When the (001) surface of NaPrO2 (I41/amd) (5.4 Å film) is calculated with DFT (PBEsol), the E_surf is 0.60 J/m2.
When a (010) slab of Ba3Ag2Sn2 (C2/m) (12.4 Å film) is calculated with HSE12 (remark: doubtful: it includes the strain energy of another functional's geometry), the E_surf is 0.59 J/m2.
We ran r2SCAN meta-GGA on the (10-10) surface of MgCuAs (P63mc) (10.6 Å film) and found that its E_surf is 1.13 J/m2.
We ran PET-OMAD-S (machine-learned potential) on the (0001) surface of MgPd4Sn2 (R-3m) (7.2 Å film) and found that its E_surf is 0.75 J/m2.
When a (110) slab of IrNiCu2 (P4mm) (7.4 Å film) is calculated with DFT (PBEsol), the E_surf is 2.42 J/m2.
We ran rev-vdW-DF2 on a (001) slab of AuAlS2 (C2/c) (5.8 Å film) (remark: doubtful: it includes the strain energy of another functional's geometry) and found that its E_surf is 0.46 J/m2.
We ran r²SCAN+SOC on a (100) slab of YScTe (P4/nmm) (6.3 Å film) (remark: doubtful: it includes the strain energy of another functional's geometry) and found that its E_surf is 0.92 J/m2.
We ran PET-MAD-S 1.6 (machine-learned potential) on a (010) slab of Ag2Al (Cm) (4.4 Å film) and found that its E_surf is 1.17 J/m2.